{"formula": "CoSi2", "sg": "Fm-3m", "case": "interstitial Nb", "xc": "r²SCAN", "Bader charge of Nb [e]": 1.01, "magnetic moment of Nb [μB]": 0, "relaxation volume [Å³]": 17.4, "shortest Nb-Si distance [Å]": 2.51, "shortest Nb-Co distance [Å]": 2.64}
{"formula": "MoP", "sg": "P-6m2", "case": "niobium interstitial migration", "xc": "r²SCAN", "Bader charge of Nb (at the transition state) [e]": 0.81, "magnetic moment of Nb (at the transition state) [μB]": 0, "relaxation volume (at the transition state) [Å³]": 26.3, "shortest Nb-P distance (at the transition state) [Å]": 2.23, "shortest Nb-Mo distance (at the transition state) [Å]": 2.39}
{"formula": "RuTi", "sg": "Pm-3m", "case": "niobium on the titanium site (Nb_Ti)", "xc": "r²SCAN", "Bader charge of Nb [e]": 1.20, "magnetic moment of Nb [μB]": 0, "relaxation volume [Å³]": 2.7, "shortest Nb-Ru distance [Å]": 2.67, "shortest Nb-Ti distance [Å]": 3.09}
{"formula": "niobium interstitial in amorphous Ir45Ta55", "case": "seeded in the largest open-volume sites and relaxed, site-averaged", "xc": "r²SCAN", "remark": "a learned potential made the glass", "Bader charge of Nb (at rest) [e]": 0.73, "Bader volume of Nb (at rest) [Å³]": 14.6, "magnetic moment of Nb (at rest) [μB]": 0, "distance from Nb to its nearest atom (at rest) [Å]": 2.55}
{"formula": "2H-MoS2", "sg": "P6_3/mmc", "case": "niobium on the molybdenum site complexed with phosphorus on the sulfur site (Nb_Mo–P_S), 2H polytype, at the measured lattice, charge 0, atom: Nb with 5 S at 2.44 to 2.45 Å and 1 P at 2.46 Å, part of the defect", "xc": "r²SCAN", "Bader charge of Nb (ground state) [e]": 1.58}